Simulation summary

Compound  Space group  Case  Theory  Remark  Result
PbSb2Te4  No. 166  -  r2SCAN + spin-orbit coupling  The undoped crystal's own electrons and holes change the coefficient by 10 μV/K or more up to 10¹⁸ per cm³ at 300 K, up to 10¹⁹ at 600 K and up to 10²⁰ at 900 K, and the second set's often at heavier doping and lower temperature too. Those values hang on the gap, and on giving electrons and holes the same relaxation time. r2SCAN can close a real gap. HSE06 gives these bands a gap of 0.12 eV  Seebeck coefficient Sa of the undoped material at 600 K -5 μV K⁻¹; Seebeck coefficient Sa of the undoped material at 900 K -2 μV K⁻¹
InAu2Ni2  No. 127  197Au Mössbauer resonance  DFT (r2SCAN)  -  Au Mössbauer ΔEQ 2.07 mm/s; gold electric field gradient (Vzz) 18.6 ×10²¹ V/m²; asymmetry parameter η of the Au EFG tensor 0.55
GaIrCa  No. 62  -  DFT (r2SCAN)  -  magnitude of the Ir quadrupole coupling constant 225 MHz; highest-frequency Ir NQR line 119 MHz
InIr4Y  No. 216  193Ir Mössbauer resonance  DFT (r2SCAN)  -  Ir Mössbauer ΔEQ -2.98 mm/s; iridium electric field gradient (Vzz) -19.3 ×10²¹ V/m²; asymmetry parameter η of the Ir EFG tensor 0.00
PtPdCaSr  No. 38  -  DFT (r2SCAN)  -  platinum electric field gradient (Vzz) -15.2 ×10²¹ V/m²; asymmetry parameter η of the Pt EFG tensor 0.96
SnCdSbP  No. 9  O incorporated on the P sublattice  hybrid DFT (HSE06)  -  (1+/1−) charge transition level above the VBM 0.41 eV; (1+/1−) charge transition level below the CBM 0.18 eV
orthorhombic lanthanum yttrium oxide  No. 62  missing Y atom  r2SCAN with HSE06 band edges  -  no. of unpaired electrons for defect charge -2 1
AuIrZr2  No. 38  -  DFT (r2SCAN)  -  magnitude of the Au quadrupole coupling constant 443 MHz; highest-frequency Au NQR line 222 MHz